Computed values

When a neutral vacant Hf site in Hf1 S6 Sn1 Ti1 in P3m1 (36-atom cell, from the pure elements) is calculated with rVV10 (remark: doubtful), the formation energy is 8.44 eV. When a neutral Te vacancy (next to 2 Ca, 3 Sn and 1 Sr) in SrCaSn2Te4 in P2/m (32-atom cell, from the pure elements) is calculated with vdW-DF3-opt2 (remark: doubtful: it includes the strain energy of another functional's geometry), the formation energy is 2.92 eV. We ran vdW-DF3-opt2 on a neutral vacant Sr site in Ge1 Hg1 Sr2 in Fm-3m (32-atom cell, from the pure elements) (remark: doubtful: it includes the strain energy of another functional's geometry) and found that its formation energy is 2.43 eV. We ran r²SCAN on a neutral vacant W site (next to 4 Mo and 4 W) in Mo2 Nb1 W3 in P4/mmm (24-atom cell, from the pure elements) and found that its formation energy is 4.35 eV. When a neutral Ca-on-Sc antisite in Al1 Ca1 Pt2 Sc1 in I-4m2 (45-atom cell, from the pure elements) is calculated with LDA (remark: doubtful: it includes the strain energy of another functional's geometry), the formation energy is 1.02 eV. When a neutral Ti-on-Ru antisite (next to 8 Ti) in Al2 Ir1 Ru3 Ti2 in P4/mmm (32-atom cell, from the pure elements) is calculated with optB86b-vdW (remark: doubtful: it includes the strain energy of another functional's geometry), the formation energy is 1.81 eV. We ran PET-OMat-S (machine-learned potential) on a neutral Y vacancy in La2YSn in P4/mmm (32-atom cell, from the pure elements) and found that its formation energy is 0.78 eV. When a neutral vacant Au site in Au1 Mn2 N1 in R-3m (28-atom cell, from the pure elements) is calculated with MACE-MPA-0 (machine-learned potential), the formation energy is 0.77 eV. We ran MS0 on a neutral Sc-on-Pd antisite in Au2 Ga1 Pd1 Sc4 in R-3m (32-atom cell, from the pure elements) (remark: doubtful: it includes the strain energy of another functional's geometry) and found that its formation energy is 2.78 eV. When a neutral vacant Cu site in As1 Ba1 Cu1 in P2_13 (24-atom cell, from the pure elements) is calculated with MACE-MPA-0 (machine-learned potential), the formation energy is 0.20 eV. We ran MACE-MPA-0+D3(BJ) (machine-learned potential) on a neutral Cu-on-Sn antisite in Cu1 Ga1 O4 Sn2 in C2/m (32-atom cell, from the pure elements) and found that its formation energy is 1.73 eV. When a neutral vacant As site in As1 Sb3 Te3 in C2/m (42-atom cell, from the pure elements) is calculated with TM (remark: doubtful: it includes the strain energy of another functional's geometry), the formation energy is 1.56 eV. We ran PET-MAD-S 1.6 (machine-learned potential) on a neutral vacant Ga site (site 7 of 8) in As3 Ga8 P2 Sb3 in P3m1 (48-atom cell, from the pure elements) and found that its formation energy is 4.07 eV. When a neutral vacant Hf site (next to 8 Ru) in Hf3 Ir1 Ru2 in P4/mmm (24-atom cell, from the pure elements) is calculated with r²SCAN, the formation energy is 3.28 eV. We ran r²SCAN-L on a neutral vacant Te site in Al1 Be1 Ga1 Te4 in I-4 (35-atom cell, from the pure elements) (remark: doubtful: it includes the strain energy of another functional's geometry) and found that its formation energy is 2.42 eV. When a neutral vacant C site (site 3 of 3) in C3 Nb2 Zr2 in R3m (28-atom cell, from the pure elements) is calculated with r²SCAN, the formation energy is 1.89 eV. When a neutral vacant Zn site (site 3 of 6) in S3 Se1 Te2 Zn6 in Cm (24-atom cell, from the pure elements) is calculated with PET-OMat-S (machine-learned potential), the formation energy is 2.72 eV. When a neutral vacant Zr site (next to 3 Se and 3 Te) in Hf1 Se3 Te3 Zr2 in P3m1 (36-atom cell, from the pure elements) is calculated with rVV10, the formation energy is 4.54 eV. When a neutral N interstitial in Be2Hf in P6/mmm (36-atom cell, Hf-rich) is calculated with GAM (remark: doubtful: it includes the strain energy of another functional's geometry), the formation energy is -0.25 eV. We ran r²SCAN on a neutral Zn-on-Ga antisite in Ga3 Mg10 Zn3 in P-62m (32-atom cell, from the pure elements) and found that its formation energy is 0.30 eV. We ran HSE on a neutral vacant Ge site (next to 1 Mo, 5 Si and 4 W) in Ge4 Mo1 Si4 W3 in P4mm (48-atom cell, from the pure elements) (remark: doubtful: it includes the strain energy of another functional's geometry) and found that its formation energy is 2.30 eV. We ran r²SCAN on a neutral Mg-on-Ti antisite in MgTiCu4 in P4/mmm (24-atom cell, from the pure elements) and found that its formation energy is 0.22 eV. When a neutral vacant Te site in Ba1 In2 Te4 in P4/nbm (28-atom cell, from the pure elements) is calculated with MACE-MPA-0+D3(BJ) (machine-learned potential), the formation energy is 1.86 eV. When a neutral Li interstitial in Ge10 Si1 Sn5 in P3m1 (48-atom cell, from the pure elements) is calculated with SevenNet-0+D3(BJ) (machine-learned potential), the formation energy is -1.01 eV. We ran PBEsol+D3(BJ) on a neutral vacant As site (site 1 of 3) in Al5 As3 Ga1 P3 in Pm (24-atom cell, from the pure elements) (remark: doubtful: it includes the strain energy of another functional's geometry) and found that its formation energy is 3.88 eV. We ran r²SCAN+D3(BJ) on a neutral vacant Li site in lithium zinc germanate (Li2ZnGeO4) in Pmn2_1 (32-atom cell, from the pure elements) and found that its formation energy is 5.96 eV. When a neutral Ga-on-Zn antisite in Ca2 Ga2 La1 Zn2 in R-3m (28-atom cell, from the pure elements) is calculated with PET-OMat-S (machine-learned potential), the formation energy is -0.30 eV. When a neutral O vacancy (site 1 of 8) in HfZrGe2O8 in Pm (24-atom cell, from the pure elements) is calculated with r²SCAN, the formation energy is 4.93 eV. We ran GGA-PBEsol on a neutral vacant In site (site 1 of 2) in Al1 In2 N4 Sc1 in P2/m (32-atom cell, from the pure elements) (remark: doubtful) and found that its formation energy is 3.23 eV. When a neutral vacant Cu site (site 2 of 5) in Cu7 Ni1 in P2/m (32-atom cell, Ni-rich) is calculated with vdW-DF-C09 (remark: doubtful: it includes the strain energy of another functional's geometry), the formation energy is 1.65 eV. When a neutral vacant S site (site 1 of 4) in Mo3 S4 Se6 W2 in Cm (30-atom cell, from the pure elements) is calculated with rMS-RPBEl (remark: doubtful: it includes the strain energy of another functional's geometry), the formation energy is 2.65 eV. When a neutral O interstitial in Ag3 Au2 La3 in P-62m (24-atom cell, from the pure elements) is calculated with r²SCAN, the formation energy is -4.61 eV.